Relaxed structures from a DFT study of a vacancy of Al in AlAs (F-43m)

They can include metastable forms and reference structures, such as a clean host or a free molecule. Learned potentials proposed many of the starting structures, and made any amorphous part.

A periodic cell (Al107As108, charge +1, net moment 2 μB), relaxed in HSE06:
215
Lattice="0 0 17.0359 0 17.0361 0 -17.0361 0 0" pbc="T T T"
Al -11.359 0.001 0
Al -5.678 -0.001 -0.002
Al 0.001 -0.001 -0.001
Al -14.196 2.838 0.001
Al -8.519 2.838 0.002
Al -2.836 2.836 0.001
Al -17.032 5.676 0.001
Al -11.358 5.678 0.002
Al -5.678 5.677 0.002
Al -14.198 8.519 -0.002
Al -8.52 8.519 0.002
Al -2.837 8.518 0.001
Al -11.361 11.36 0.001
Al -5.679 11.36 0.001
Al -14.198 14.198 -0.001
Al -8.52 14.201 0.001
As -15.616 1.419 1.419
As -9.939 1.42 1.42
As -4.258 1.42 1.42
As -12.777 4.258 1.42
As -7.098 4.259 1.419
As -1.418 4.258 1.42
As -15.613 7.097 1.418
As -9.938 7.099 1.419
As -4.258 7.099 1.418
As -12.777 9.939 1.42
As -7.098 9.939 1.418
As -1.417 9.939 1.416
As -15.617 12.777 1.416
As -9.939 12.779 1.42
As -4.258 12.78 1.416
As -12.778 15.617 1.419
As -7.1 15.619 1.418
As -1.42 15.616 1.416
Al -14.196 0.001 2.838
Al -8.519 0.002 2.838
Al -2.836 0.001 2.836
Al -17.034 2.839 2.839
Al -11.359 2.838 2.838
Al -5.682 2.838 2.838
Al -14.195 5.678 2.838
Al -8.524 5.673 2.833
Al -2.838 5.68 2.834
Al -17.027 8.524 2.831
Al -11.359 8.515 2.838
Al -5.676 8.521 2.831
Al -14.195 11.36 2.836
Al -8.517 11.359 2.834
Al -2.83 11.366 2.829
Al -17.033 14.2 2.834
Al -11.358 14.199 2.839
Al -5.672 14.206 2.831
As -7.099 7.098 4.248
As -1.408 7.092 4.249
As -4.253 9.944 4.245
As -7.104 12.789 4.249
As -12.777 1.42 4.258
As -7.098 1.42 4.258
As -1.418 1.42 4.257
As -15.614 4.258 4.258
As -9.938 4.258 4.258
As -4.252 4.261 4.261
As -12.777 7.099 4.258
As -15.611 9.939 4.256
As -9.936 9.945 4.261
As -12.777 12.779 4.258
As -1.416 12.781 4.255
As -15.615 15.617 4.257
As -9.938 15.619 4.258
As -4.258 15.622 4.256
Al -17.032 0.002 5.676
Al -11.359 0.002 5.678
Al -5.678 0.002 5.676
Al -14.195 2.838 5.678
Al -8.524 2.833 5.673
Al -2.838 2.834 5.68
Al -17.028 5.679 5.679
Al -11.364 5.673 5.673
Al -5.71 5.668 5.668
Al -14.195 8.519 5.676
Al -8.529 8.487 5.668
Al -2.808 8.552 5.651
Al -17.022 11.368 5.667
Al -11.362 11.359 5.68
Al -5.644 11.389 5.651
Al -14.195 14.201 5.676
Al -8.518 14.205 5.679
Al -2.828 14.21 5.667
As -4.148 7.017 7.017
As -7.18 10.048 7.017
As -15.613 1.419 7.096
As -9.938 1.42 7.099
As -4.258 1.419 7.098
As -7.099 4.248 7.098
As -1.408 4.25 7.092
As -12.777 4.259 7.099
As -15.612 7.098 7.098
As -9.949 7.098 7.098
As -12.778 9.939 7.098
As -1.398 9.941 7.089
As -15.612 12.78 7.097
As -9.947 12.789 7.092
As -4.255 12.799 7.089
As -12.778 15.619 7.097
As -7.099 15.621 7.098
As -1.417 15.621 7.097
Al -14.198 -0.001 8.518
Al -8.52 0.002 8.519
Al -2.837 0.001 8.518
Al -17.027 2.832 8.524
Al -11.359 2.838 8.515
Al -5.676 2.831 8.52
Al -14.195 5.677 8.519
Al -8.529 5.668 8.486
Al -17.024 8.517 8.517
Al -11.365 8.521 8.52
Al -14.196 11.36 8.518
Al -2.832 11.365 8.467
Al -11.365 14.206 8.524
Al -5.68 14.209 8.517
Al -0.002 14.195 8.51
Al -2.808 5.651 8.552
Al -8.546 11.389 8.552
As -12.777 1.42 9.939
As -7.098 1.419 9.938
As -1.417 1.416 9.939
As -4.253 4.245 9.943
As -15.611 4.256 9.939
As -9.936 4.261 9.945
As -12.778 7.099 9.938
As -1.398 7.089 9.941
As -15.613 9.937 9.937
As -9.952 9.944 9.943
As -12.78 12.78 9.939
As -7.107 12.799 9.941
As -1.429 12.768 9.938
As -15.621 15.612 9.937
As -9.941 15.622 9.939
As -4.26 15.62 9.937
As -7.18 7.017 10.048
As -4.208 9.988 9.988
Al -11.361 0.001 11.36
Al -5.679 0.001 11.36
Al -14.195 2.836 11.36
Al -8.517 2.834 11.358
Al -2.831 2.829 11.366
Al -17.022 5.667 11.368
Al -11.363 5.68 11.358
Al -5.644 5.651 11.388
Al -14.196 8.518 11.36
Al -2.832 8.467 11.364
Al -8.546 8.552 11.388
Al -11.368 11.366 11.366
Al -5.73 11.365 11.364
Al 0.001 11.352 11.352
Al -14.2 14.197 11.358
Al -8.529 14.21 11.368
Al -2.845 14.198 11.352
Al 0 17.032 11.358
As -15.617 1.416 12.777
As -9.939 1.42 12.778
As -4.258 1.416 12.78
As -7.104 4.25 12.788
As -12.777 4.258 12.778
As -1.416 4.255 12.781
As -15.612 7.097 12.779
As -9.947 7.093 12.788
As -4.255 7.089 12.799
As -12.78 9.939 12.78
As -7.107 9.941 12.799
As -1.429 9.938 12.767
As -15.622 12.774 12.774
As -9.942 12.781 12.781
As -4.259 12.768 12.767
As -12.78 15.616 12.777
As -7.1 15.621 12.779
As -1.422 15.611 12.774
Al -14.198 -0.001 14.198
Al -8.52 0.001 14.2
Al -17.033 2.834 14.2
Al -11.358 2.839 14.199
Al -5.673 2.832 14.205
Al -14.195 5.676 14.2
Al -8.518 5.679 14.205
Al -2.829 5.667 14.21
Al -11.365 8.524 14.205
Al -5.68 8.517 14.208
Al -0.002 8.51 14.195
Al -14.2 11.358 14.197
Al -8.529 11.368 14.21
Al -2.845 11.352 14.197
Al -11.363 14.2 14.2
Al -5.687 14.195 14.195
Al -0.002 14.195 14.195
Al -2.838 17.032 14.197
As -12.778 1.419 15.616
As -7.1 1.419 15.619
As -1.42 1.416 15.616
As -15.615 4.257 15.617
As -9.938 4.258 15.619
As -4.258 4.256 15.622
As -12.778 7.097 15.619
As -7.099 7.098 15.621
As -1.417 7.097 15.62
As -15.621 9.937 15.611
As -9.941 9.939 15.622
As -4.26 9.937 15.62
As -12.78 12.777 15.616
As -7.1 12.78 15.62
As -1.422 12.774 15.611
As -15.618 15.615 15.614
As -9.94 15.617 15.617
As -4.259 15.612 15.611
Al 0 11.358 17.032
Al -2.838 14.197 17.032

A periodic cell (Al107As108, net moment 3 μB), relaxed in HSE06:
215
Lattice="0 0 17.0359 0 17.0361 0 -17.0361 0 0" pbc="T T T"
Al -11.36 0.001 0.003
Al -5.677 0 0.004
Al -8.518 2.838 0.003
Al -2.818 2.818 0.016
Al -11.364 5.673 0.001
Al -5.672 5.672 0.005
Al 0 5.677 0.003
Al -14.198 8.519 0.004
Al -8.518 8.518 0.003
Al -2.838 8.518 0.003
Al -11.364 11.364 0.005
Al -5.673 11.364 0.002
Al -0.001 11.36 0.003
Al -14.218 14.218 0.016
Al -8.519 14.198 0.004
As -15.647 1.39 1.392
As -9.938 1.419 1.422
As -4.264 1.422 1.426
As -12.79 4.247 1.419
As -7.099 4.259 1.423
As -1.422 4.264 1.426
As -15.617 7.098 1.422
As -9.941 7.095 1.422
As -4.259 7.099 1.423
As -12.778 9.938 1.423
As -7.095 9.941 1.422
As -1.419 9.938 1.422
As -15.614 12.773 1.425
As -9.937 12.778 1.423
As -4.247 12.79 1.419
As -12.773 15.614 1.425
As -7.098 15.617 1.422
As -1.39 15.647 1.392
Al -8.518 0 2.842
Al -2.818 0.012 2.821
Al -11.363 2.836 2.839
Al -5.68 2.841 2.845
Al -0.012 2.819 2.821
Al -14.2 5.674 2.839
Al -8.519 5.678 2.842
Al -2.841 5.68 2.845
Al -11.358 8.517 2.842
Al -5.678 8.519 2.842
Al 0 8.518 2.842
Al -14.196 11.356 2.845
Al -8.517 11.358 2.842
Al -2.836 11.363 2.839
Al -17.024 14.218 2.821
Al -11.356 14.196 2.845
Al -5.674 14.2 2.839
Al -14.218 17.024 2.821
As -12.79 1.416 4.249
As -15.62 4.247 4.249
As -1.416 12.79 4.249
As -4.247 15.62 4.249
As -7.099 1.42 4.262
As -1.422 1.422 4.266
As -9.941 4.257 4.26
As -4.26 4.26 4.264
As -12.779 7.096 4.26
As -7.099 7.099 4.262
As -1.42 7.099 4.262
As -15.616 9.937 4.262
As -9.938 9.938 4.262
As -4.257 9.941 4.26
As -12.776 12.776 4.264
As -7.096 12.78 4.26
As -15.614 15.614 4.266
As -9.937 15.617 4.262
Al -11.364 -0.002 5.676
Al -5.673 0.002 5.676
Al 0 0 5.679
Al -14.2 2.836 5.676
Al -8.52 2.839 5.682
Al -2.841 2.841 5.683
Al -11.359 5.678 5.681
Al -5.679 5.679 5.683
Al -0.002 5.673 5.676
Al -14.198 8.517 5.682
Al -8.518 8.518 5.682
Al -2.839 8.52 5.682
Al -17.034 11.364 5.676
Al -11.357 11.357 5.683
Al -5.678 11.359 5.681
Al -14.196 14.196 5.683
Al -8.517 14.198 5.682
Al -2.836 14.2 5.676
As -15.617 1.419 7.101
As -9.941 1.418 7.099
As -4.259 1.42 7.102
As -12.78 4.257 7.099
As -7.099 4.259 7.102
As -1.42 4.259 7.102
As -15.618 7.095 7.099
As -9.939 7.098 7.101
As -4.258 7.099 7.102
As -12.778 9.938 7.102
As -7.098 9.939 7.101
As -1.418 9.941 7.099
As -15.616 12.778 7.102
As -9.938 12.778 7.102
As -4.257 12.78 7.099
As -12.778 15.617 7.102
As -7.095 15.618 7.099
As -1.419 15.617 7.101
Al -14.198 0 8.521
Al -8.518 0 8.522
Al -2.838 0 8.521
Al -11.358 2.839 8.52
Al -5.678 2.839 8.523
Al 0 2.838 8.521
Al -14.198 5.678 8.52
Al -8.518 5.679 8.522
Al -2.839 5.678 8.523
Al -11.358 8.518 8.522
Al -5.679 8.518 8.522
Al 0 8.518 8.522
Al -14.198 11.358 8.523
Al -8.518 11.358 8.521
Al -2.839 11.358 8.52
Al -11.358 14.198 8.523
Al -5.678 14.198 8.52
Al 0 14.198 8.521
As -12.778 1.42 9.94
As -7.095 1.418 9.945
As -1.419 1.419 9.941
As -15.617 4.259 9.94
As -9.938 4.258 9.941
As -4.257 4.257 9.944
As -12.778 7.099 9.941
As -7.098 7.098 9.942
As -1.418 7.095 9.945
As -15.618 9.941 9.945
As -9.939 9.939 9.942
As -4.258 9.938 9.941
As -12.78 12.78 9.944
As -7.099 12.778 9.941
As -1.42 12.778 9.94
As -15.617 15.617 9.941
As -9.941 15.618 9.944
As -4.259 15.617 9.94
Al -11.364 0.002 11.367
Al -5.672 -0.002 11.367
Al 0 0 11.363
Al -14.195 2.841 11.359
Al -8.517 2.839 11.361
Al -2.836 2.836 11.366
Al -11.357 5.68 11.36
Al -5.677 5.677 11.362
Al 0.002 5.672 11.367
Al -14.198 8.52 11.361
Al -8.518 8.518 11.361
Al -2.839 8.517 11.361
Al -11.359 11.359 11.362
Al -5.68 11.357 11.36
Al -0.002 11.364 11.367
Al -14.2 14.201 11.366
Al -8.519 14.198 11.361
Al -2.841 14.195 11.359
As -15.614 1.422 12.776
As -9.937 1.42 12.781
As -4.246 1.416 12.794
As -1.416 4.246 12.794
As -12.776 4.261 12.779
As -7.095 4.257 12.783
As -15.617 7.099 12.781
As -9.937 7.099 12.781
As -4.257 7.095 12.783
As -12.78 9.941 12.783
As -7.099 9.938 12.781
As -1.42 9.937 12.781
As -15.621 12.79 12.793
As -9.941 12.78 12.783
As -4.26 12.776 12.779
As -12.79 15.621 12.793
As -7.099 15.617 12.781
As -1.422 15.614 12.776
Al -14.218 0.013 14.221
Al -8.518 0 14.201
Al -17.024 2.818 14.222
Al -11.356 2.841 14.198
Al -5.673 2.836 14.204
Al -14.195 5.681 14.199
Al -8.517 5.678 14.201
Al -2.836 5.673 14.204
Al -11.358 8.52 14.201
Al -5.678 8.517 14.201
Al 0 8.518 14.201
Al -14.201 11.363 14.204
Al -8.52 11.358 14.201
Al -2.841 11.356 14.199
Al -11.363 14.201 14.203
Al -5.681 14.195 14.199
Al -0.013 14.218 14.221
Al -2.818 17.024 14.222
As -12.773 1.423 15.617
As -7.098 1.419 15.62
As -4.246 4.246 15.624
As -15.614 4.264 15.617
As -9.937 4.259 15.62
As -12.777 7.1 15.62
As -7.095 7.095 15.621
As -1.419 7.098 15.62
As -15.617 9.939 15.62
As -9.941 9.941 15.621
As -4.259 9.937 15.62
As -12.79 12.79 15.624
As -7.099 12.777 15.62
As -1.423 12.773 15.617
As -15.647 15.647 15.65
As -9.939 15.617 15.62
As -4.263 15.614 15.617
As -1.389 1.389 15.651
Al -14.218 2.819 17.027
Al -2.819 14.218 17.028

A periodic cell (Al107As108, charge -1, net moment 2 μB), relaxed in HSE06:
215
Lattice="0 0 17.0359 0 17.0361 0 -17.0361 0 0" pbc="T T T"
Al -8.526 2.831 0.006
Al -2.813 2.846 0.04
Al -11.374 5.658 0.009
Al -5.676 5.674 0.006
Al 0.001 5.667 0.003
Al -14.198 8.516 0.002
Al -8.524 8.516 0.002
Al -2.838 8.516 0.002
Al 0.001 11.366 0.001
Al -11.394 17.034 0.002
Al -5.67 17.034 0.002
Al -14.285 2.748 0.084
As -15.817 1.292 1.296
As -9.95 1.415 1.419
As -4.258 1.423 1.427
As -12.801 4.235 1.414
As -7.101 4.256 1.421
As -15.613 7.093 1.423
As -9.943 7.091 1.419
As -4.258 7.097 1.424
As -12.775 9.938 1.419
As -7.101 9.94 1.42
As -1.416 9.935 1.419
As -15.599 12.785 1.398
As -9.949 12.786 1.42
As -4.246 12.782 1.413
As -12.826 15.627 1.409
As -7.098 15.618 1.418
As -1.396 4.259 1.452
As -1.449 15.576 1.46
Al -8.526 0.002 2.835
Al -2.813 0.036 2.849
Al -14.285 0.081 2.752
Al -16.947 2.8 2.804
Al -11.374 2.838 2.841
Al -5.679 2.841 2.845
Al -14.191 5.668 2.844
Al -8.521 5.676 2.841
Al -2.831 5.677 2.842
Al -17.031 8.515 2.839
Al -11.357 8.519 2.838
Al -5.679 8.52 2.839
Al -14.198 11.367 2.827
Al -8.523 11.367 2.834
Al -2.831 11.36 2.836
Al -16.992 14.198 2.838
Al -11.391 14.22 2.817
Al -5.668 14.204 2.832
As -12.8 1.41 4.239
As -9.949 15.616 4.25
As -7.101 1.418 4.259
As -1.396 1.449 4.263
As -15.614 4.268 4.271
As -9.94 4.256 4.259
As -4.257 4.26 4.264
As -12.773 7.099 4.26
As -7.098 7.098 4.26
As -1.418 7.101 4.265
As -15.612 9.94 4.255
As -9.935 9.941 4.258
As -4.257 9.941 4.257
As -12.779 12.781 4.255
As -7.094 12.783 4.253
As -1.412 12.783 4.253
As -15.599 15.638 4.251
As -4.246 15.623 4.254
Al -11.374 0.005 5.662
Al -5.676 0.002 5.678
Al 0.001 -0.001 5.67
Al -14.191 2.84 5.672
Al -8.521 2.837 5.68
Al -2.831 2.839 5.68
Al -17.032 5.679 5.682
Al -11.357 5.677 5.68
Al -5.678 5.677 5.681
Al -14.195 8.518 5.677
Al -8.518 8.519 5.679
Al -2.838 8.519 5.679
Al -17.03 11.359 5.677
Al -11.36 11.362 5.674
Al -5.678 11.361 5.675
Al -14.198 14.209 5.669
Al -8.523 14.202 5.669
Al -2.831 14.201 5.676
As -15.613 1.419 7.097
As -9.943 1.415 7.095
As -4.258 1.42 7.101
As -12.773 4.256 7.103
As -7.098 4.256 7.102
As -1.418 4.261 7.105
As -15.613 7.099 7.103
As -9.935 7.097 7.101
As -4.258 7.097 7.101
As -12.774 9.938 7.098
As -7.096 9.938 7.098
As -1.417 9.938 7.098
As -15.612 12.781 7.096
As -9.935 12.778 7.095
As -4.257 12.779 7.095
As -12.775 15.617 7.098
As -7.101 15.616 7.096
As -1.416 15.617 7.101
Al -17.031 2.835 8.519
Al -11.357 2.834 8.523
Al -5.679 2.835 8.523
Al -14.195 5.674 8.522
Al -8.519 5.675 8.523
Al -2.838 5.675 8.523
Al -17.033 8.516 8.52
Al -11.358 8.516 8.52
Al -5.678 8.516 8.52
Al -14.195 11.359 8.518
Al -8.518 11.357 8.517
Al -2.838 11.357 8.517
Al -17.032 14.197 8.521
Al -11.356 14.198 8.517
Al -5.679 14.197 8.516
Al -14.198 17.034 8.52
Al -8.524 17.034 8.52
Al -2.838 17.034 8.52
As -12.775 1.415 9.941
As -7.101 1.416 9.944
As -1.416 1.415 9.939
As -15.612 4.252 9.944
As -9.935 4.254 9.945
As -4.257 4.254 9.945
As -12.774 7.094 9.942
As -7.096 7.094 9.942
As -1.417 7.095 9.941
As -15.613 9.933 9.937
As -9.935 9.935 9.939
As -4.258 9.935 9.939
As -12.773 12.776 9.936
As -7.098 12.776 9.938
As -1.418 12.772 9.935
As -15.613 15.614 9.943
As -9.943 15.617 9.945
As -4.258 15.612 9.939
Al -14.198 2.824 11.37
Al -8.523 2.831 11.371
Al -2.831 2.832 11.363
Al -17.03 5.673 11.363
Al -11.36 5.67 11.366
Al -5.679 5.672 11.364
Al -14.195 8.514 11.362
Al -8.518 8.513 11.361
Al -2.838 8.513 11.361
Al -17.032 11.354 11.357
Al -11.357 11.356 11.359
Al -5.678 11.355 11.359
Al -14.191 14.192 11.368
Al -8.521 14.195 11.36
Al -2.831 14.194 11.36
Al -11.374 17.027 11.377
Al -5.676 17.031 11.362
Al 0.001 17.034 11.37
As -15.599 1.395 12.789
As -9.949 1.416 12.79
As -4.246 1.409 12.786
As -7.094 4.249 12.787
As -1.412 4.25 12.786
As -12.779 4.251 12.785
As -15.612 7.092 12.784
As -9.935 7.091 12.782
As -4.257 7.091 12.782
As -12.773 9.933 12.78
As -7.098 9.934 12.78
As -1.418 9.931 12.775
As -15.614 12.764 12.768
As -9.94 12.777 12.78
As -4.257 12.772 12.776
As -12.8 15.622 12.8
As -7.101 15.615 12.78
As -1.396 15.584 12.777
Al -16.992 2.834 14.202
Al -11.391 2.813 14.223
Al -5.668 2.829 14.207
Al -14.198 5.666 14.212
Al -8.524 5.665 14.205
Al -2.831 5.673 14.204
Al -17.031 8.517 14.201
Al -11.356 8.514 14.202
Al -5.679 8.513 14.201
Al -14.191 11.364 14.196
Al -8.521 11.356 14.199
Al -2.831 11.356 14.198
Al -16.946 14.233 14.236
Al -11.374 14.195 14.198
Al -5.679 14.192 14.195
Al -8.526 17.031 14.205
Al -2.813 16.996 14.191
Al -14.285 16.951 14.287
As -12.826 1.405 15.63
As -7.098 1.415 15.621
As -1.449 1.457 15.579
As -15.599 4.247 15.641
As -9.949 4.246 15.62
As -4.247 4.25 15.626
As -12.775 7.095 15.621
As -7.101 7.092 15.62
As -1.416 7.097 15.621
As -15.613 9.939 15.617
As -9.943 9.942 15.621
As -4.258 9.935 15.616
As -12.8 12.797 15.626
As -7.101 12.777 15.618
As -1.396 12.773 15.587
As -9.95 15.617 15.621
As -4.258 15.609 15.613
As -15.817 15.74 15.744
Al -11.374 11.374 17.031
Al -5.676 11.358 17.034
Al -8.526 14.201 17.034
Al -2.813 14.187 17
Al -14.285 14.284 16.955

A periodic cell (Al107As108, charge -3), relaxed in HSE06:
215
Lattice="0 0 17.0359 0 17.0361 0 -17.0361 0 0" pbc="T T T"
Al -8.52 2.83 0.002
Al -0.002 5.638 0.002
Al -11.368 5.668 0.008
Al -14.207 8.516 0.002
Al -8.52 8.516 0.002
Al -2.834 8.516 0.002
Al -5.673 11.364 0.008
Al -0.002 11.394 0.002
Al -8.52 14.203 0.002
Al -11.398 17.034 0.002
Al -5.642 17.034 0.002
Al -14.275 2.761 0.09
Al -2.765 14.271 0.09
As -15.754 1.283 1.286
As -1.287 15.75 1.287
As -9.948 1.415 1.419
As -4.223 1.412 1.415
As -1.416 4.219 1.415
As -12.785 4.251 1.411
As -7.095 4.252 1.422
As -15.622 7.088 1.419
As -9.94 7.097 1.421
As -4.256 7.091 1.422
As -12.785 9.941 1.422
As -7.101 9.936 1.421
As -1.419 9.944 1.419
As -15.625 12.813 1.415
As -9.945 12.781 1.422
As -4.255 12.781 1.411
As -12.817 15.621 1.415
As -7.093 15.617 1.419
Al -14.275 0.087 2.765
Al -16.95 2.761 2.765
Al -11.376 2.836 2.84
Al -5.652 2.814 2.817
Al -2.818 5.648 2.817
Al -14.2 5.661 2.84
Al -8.518 5.671 2.837
Al -11.366 8.519 2.837
Al -5.675 8.514 2.837
Al -0.002 8.516 2.833
Al -14.223 11.385 2.818
Al -8.523 11.362 2.837
Al -2.84 11.372 2.84
Al -11.389 14.219 2.817
Al -5.665 14.196 2.84
Al -0.091 14.271 2.765
Al -2.765 16.946 2.765
Al -8.52 17.034 2.833
As -1.416 1.412 4.223
As -15.625 15.621 4.223
As -12.785 1.407 4.255
As -7.095 1.418 4.255
As -15.629 4.251 4.255
As -9.94 4.256 4.259
As -4.255 4.251 4.255
As -12.781 7.096 4.259
As -7.099 7.095 4.26
As -1.422 7.091 4.255
As -15.618 9.941 4.255
As -9.942 9.938 4.26
As -4.26 9.936 4.259
As -12.786 12.782 4.255
As -7.101 12.777 4.259
As -1.412 12.781 4.255
As -9.945 15.614 4.255
As -4.255 15.625 4.255
Al -0.002 17.034 5.642
Al -11.368 0.004 5.672
Al -14.2 2.836 5.664
Al -8.518 2.833 5.674
Al -2.818 2.814 5.651
Al -17.032 5.668 5.672
Al -11.362 5.674 5.678
Al -5.672 5.668 5.672
Al -14.203 8.519 5.674
Al -8.52 8.516 5.677
Al -2.837 8.514 5.674
Al -11.369 11.364 5.672
Al -5.678 11.358 5.678
Al -0.008 11.364 5.672
Al -14.223 14.219 5.652
Al -8.523 14.199 5.674
Al -2.84 14.196 5.664
Al -5.672 17.028 5.672
As -15.621 1.415 7.092
As -9.94 1.417 7.1
As -4.256 1.418 7.095
As -12.781 4.256 7.1
As -7.099 4.256 7.098
As -1.422 4.252 7.095
As -15.619 7.097 7.1
As -9.94 7.096 7.1
As -4.26 7.095 7.098
As -12.781 9.938 7.098
As -7.1 9.936 7.1
As -1.421 9.936 7.1
As -15.618 12.781 7.095
As -9.942 12.777 7.098
As -4.26 12.777 7.1
As -12.785 15.614 7.095
As -7.101 15.615 7.1
As -1.419 15.617 7.092
Al -11.366 2.833 8.522
Al -5.675 2.833 8.517
Al -0.002 2.83 8.52
Al -14.203 5.671 8.522
Al -8.52 5.673 8.52
Al -2.837 5.671 8.517
Al -11.363 8.516 8.52
Al -5.677 8.516 8.52
Al -0.002 8.516 8.52
Al -14.203 11.362 8.517
Al -8.52 11.359 8.52
Al -2.837 11.362 8.522
Al -11.366 14.199 8.517
Al -5.675 14.199 8.522
Al -0.002 14.203 8.52
Al -14.207 17.034 8.52
Al -8.52 17.034 8.52
Al -2.834 17.034 8.52
As -12.785 1.418 9.945
As -7.101 1.417 9.939
As -1.419 1.415 9.948
As -15.618 4.252 9.945
As -9.942 4.256 9.942
As -4.26 4.256 9.94
As -12.781 7.095 9.941
As -7.1 7.096 9.94
As -1.421 7.097 9.939
As -15.619 9.936 9.939
As -9.94 9.936 9.94
As -4.26 9.938 9.942
As -12.781 12.777 9.94
As -7.099 12.777 9.941
As -1.422 12.781 9.945
As -15.622 15.617 9.948
As -9.94 15.615 9.939
As -4.256 15.614 9.945
Al -5.672 0.004 11.368
Al -14.223 2.814 11.388
Al -8.523 2.833 11.365
Al -2.84 2.836 11.375
Al -11.369 5.668 11.368
Al -5.678 5.674 11.362
Al -0.008 5.668 11.368
Al -14.203 8.514 11.365
Al -8.52 8.516 11.363
Al -2.837 8.519 11.365
Al -17.032 11.364 11.368
Al -11.362 11.358 11.362
Al -5.672 11.365 11.368
Al -14.2 14.196 11.375
Al -8.518 14.199 11.365
Al -2.818 14.219 11.388
Al -11.368 17.028 11.368
Al -0.002 17.034 11.398
As -15.625 1.412 12.817
As -9.945 1.418 12.784
As -4.255 1.407 12.785
As -12.786 4.251 12.785
As -7.101 4.256 12.78
As -1.412 4.251 12.785
As -15.618 7.091 12.784
As -9.942 7.095 12.78
As -4.26 7.097 12.78
As -12.781 9.936 12.78
As -7.099 9.938 12.78
As -1.422 9.941 12.784
As -15.629 12.781 12.785
As -9.94 12.777 12.78
As -4.255 12.782 12.785
As -12.785 15.625 12.785
As -7.095 15.614 12.784
As -1.416 15.621 12.817
Al -11.389 2.814 14.222
Al -5.665 2.836 14.2
Al -14.223 5.648 14.222
Al -8.523 5.671 14.203
Al -2.84 5.661 14.2
Al -11.366 8.514 14.203
Al -5.675 8.519 14.203
Al -0.002 8.516 14.206
Al -14.2 11.372 14.2
Al -8.518 11.362 14.203
Al -2.818 11.385 14.222
Al -11.376 14.196 14.2
Al -5.652 14.219 14.222
Al -8.52 17.034 14.206
Al -2.765 0.087 14.275
Al -0.091 2.761 14.275
Al -16.95 14.271 14.275
Al -14.275 16.946 14.275
As -12.817 1.412 15.624
As -7.093 1.415 15.621
As -15.625 4.219 15.624
As -9.945 4.252 15.618
As -4.255 4.251 15.628
As -12.785 7.091 15.618
As -7.101 7.097 15.619
As -1.419 7.088 15.621
As -15.621 9.944 15.621
As -9.94 9.936 15.619
As -4.256 9.941 15.618
As -12.785 12.781 15.628
As -7.095 12.781 15.618
As -1.416 12.813 15.624
As -9.948 15.617 15.621
As -4.223 15.621 15.624
As -1.287 1.283 15.753
As -15.754 15.75 15.753
Al -2.765 2.761 16.949
Al -14.275 14.271 16.949
Al -5.673 5.668 17.032
Al -11.368 11.364 17.032
